First-principles data

an O vacancy with added 2 H near the interface of Al2O3 on GaN(0001), 4.8 Å into the amorphous Al2O3 from interface 1, the Ga face, (0001), of GaN against Al2O3
functional: TASK
remark: one site in one model; one charge is only metastable; the passivant doesn't stay bonded at the defect; the same calculation in HSE06 missed its lab check
(+3/+2) charge transition level above the VBM of GaN: -1.29 eV

aqueous conversion of [Ba(C4H5O6)(H2O)8]⁺ (tricapped trigonal prismatic, singlet, ligand bound by 1 carboxyl O, protonated at alcohol O ×2 and carboxyl O) to [Ba(C4H5O6)(H2O)6]⁺ (tricapped trigonal prismatic, singlet, ligand bound by 2 alcohol OH and 1 carboxyl O, protonated at carboxyl O and coordinated alcohol O ×2), balanced by liquid water; ligand, in any protonation state: L-tartrate
functional: LC-ωPBE-D3(BJ)/SMD//B3LYP-D4 with no outer waters
remark: not checked against measurements
standard Gibbs energy difference (products − reactants) at 25 °C: 0.0 kJ/mol

NH2 on Ir(211) with 12.8 preadsorbed F atoms per nm², 1.09 nm² cell
functional: rev-vdW-DF2
remark: this method missed its lab check on clean surfaces; the layer rearranges into a higher form than its reference, and a lower one may exist
ΔE_form (ref. NH3(g) and H2(g)): -0.86 eV
adsorption energy penalty vs. the clean surface (positive = weaker binding): 0.44 eV

amorphous indium zinc oxide with an atomic In:Zn ratio of 2:1, O atom (bonded to 3 In and 1 Zn at 1.94 to 2.21 Å), defect-free, quenched sample 6
functional: LAK on r2SCAN geometries
remark: such values missed their lab check; a learned potential made the glass
¹⁷O quadrupolar coupling constant C_Q: -2.03 MHz

platinum dialuminide in Fm-3m, fluorite-type structure, under a constant hydrostatic pressure of 4 GPa, in tension along [111], other stresses relaxed, stress and strain counted from the hydrostatic state
functional: r2SCAN
remark: past the first instability in r2SCAN
volumetric strain at a tensile strain of 30%: 7.8 %
volumetric strain at a tensile strain of 32.5%: 9.0 %
volumetric strain at a tensile strain of 33.8%: 9.7 %
volumetric strain at a tensile strain of 35%: 10.3 %
volumetric strain at a tensile strain of 36.2%: 10.7 %
volumetric strain at a tensile strain of 37.5%: 10.7 %

the reaction MoCp(CO)2(NO)* + O* → Mo(cyclo[CCHCHCHCH])(CO)2(NO)* + OH* on Mo(110) precovered with 4.6 O per nm², 1.75 nm² cell
functional: r2SCAN+rVV10//rev-vdW-DF2
remark: the same calculation in rev-vdW-DF2 missed its lab check on clean surfaces' barriers; the barrier may be too high, as the path starts above the reactants' lowest state
E_a relative to separately adsorbed reactants: 3.06 eV

polar orthorhombic (Pca21) HfO2 with Sc on 6.25% of the cation sites and Mo on 3.12% of the cation sites, stress-free, one quasi-random Hf29Sc2MoO64 cell
functional: r2SCAN+rVV10
remark: not checked against measurements
VRH bulk modulus: 215 GPa
modulus of rigidity (Hill average): 116 GPa

otherwise H-covered Si(001)-2×1, band of the antisymmetric Ge-H stretch of GeH3 bonded to Ge (2 modes per cell) at the reacting site after the step Ge2H6(g) → Ge2H5* + H* (at the two atoms of one dimer (bare Ge and bare Ge)), 2.4 nm² cell
functional: r2SCAN+rVV10
remark: the product may have lower forms
harmonic wavenumber of the lowest mode in the band: 2146 cm-1
ν̃_harm of the band's highest-wavenumber component: 2155 cm-1
harmonic wavenumber for polarization perpendicular to the surface: 2147 cm-1
harmonic IR band position for light polarized parallel to the surface: 2154 cm-1

transition state for diffusion of O into the Mo/Si-terminated tetragonal MoSi2(110) surface, the most weakly bound atom of an adsorbed layer of 9.3 O atoms/nm² (5 per cell), with the others left on the surface, between its most stable site up to 2.15 Å deep and that 2.15 to 4.3 Å deep
functional: rev-vdW-DF2
remark: the saddle leads to a state with a displaced host atom
lower of the two O vibrational frequencies perpendicular to the path (host atoms fixed): 445 cm-1
higher of the two O vibrational frequencies perpendicular to the path (host atoms fixed): 688 cm-1

free-standing (111) slab of polar orthorhombic (Pca21) HfO2 with 2 cation layers, polar axis c, with 4 × (O replaced by 2 F) on each face per 45 Å² cell
functional: LDA on r2SCAN+rVV10 geometries
remark: not checked against measurements
relative energy of the parent bulk polymorph, referenced to bulk monoclinic P21/c: 48.6 meV per cation

argutite (germanium(IV) oxide), Y atom occupying a Ge lattice site (Y_Ge), net spin 1 μB at charge 0 and 0 μB at charge -1
functional: DD-r2SCAN
remark: from an extrapolated curve; such values missed their lab check
relaxation energy in charge state 0, from the equilibrium geometry of charge state -1: 1.34 eV
Huang–Rhys factor for lattice relaxation after the charge-state change -1 → 0, evaluated in charge state 0: 39

wolfram in Im-3m, Ti randomly substituted for W, 3.0 per 100 lattice sites
functional: PBEsol
density ρ: 19.3 g cm⁻³
volume dilatation referred to a perfect lattice of as many sites (uncertain by no less than 0.5 percentage points): -0.2 %